## polar orthorhombic (Pca21) HfO2, (111) film at -2% biaxial strain
DFT (LDA) results
remark: not checked against measurements
mean static permittivity (at fixed strain): 20.1
static permittivity normal to the film (at fixed strain): 21.4
mean optical permittivity: 5.17
static permittivity along the long axis a (at fixed strain): 18.1
static permittivity along b (at fixed strain): 22.0
static permittivity along the polar axis c (at fixed strain): 20.3

## (Y, Ta) co-doped monoclinic HfO2 (P21/c) with 6.25% Y and 6.25% Ta on the cation sites, fully relaxed Hf28Y2Ta2O64 supercell, one special quasi-random structure
DFT (LDA) results
mean static permittivity (at fixed strain): 18.0
lowest principal static permittivity (at fixed strain): 14.5
middle principal static permittivity (at fixed strain): 18.7
highest principal static permittivity (at fixed strain): 20.6